| formula | symmetry | system | theory | result |
|---|---|---|---|---|
| Cr₂OCl₂ | No. 70 | - | HSE06 | calculated least direct gap 4.24 eV; density 3.29 g/cm³ |
| KInBr₂ | No. 62 | - | r²SCAN+rVV10 | formation energy -1.3 eV/atom |
| RbLiS₂O₇ | No. 1 | non-spin-polarized | r2SCAN | volume 15 Å³/atom |
| K₂SnS₃ | No. 12 | - | r2SCAN | formation energy -1.1 eV/atom |
| NbReO₆ | No. 12 | - | HSE06 | calculated band gap 3.7 eV |
| Li7Au2As3 | P3m1 | no spin | r2SCAN | density 6.15 g/cm³; cohesive energy 2.85 eV/atom; states at Fermi level 0.007 per eV per atom |
| ThClF3 | C2/m | - | r²SCAN+rVV10 | magnetic moment 0.0 μB/atom |
| K₂Ag₃I₅ | No. 156 | - | r²SCAN+rVV10 | magnetic moment 0.0 μB/atom |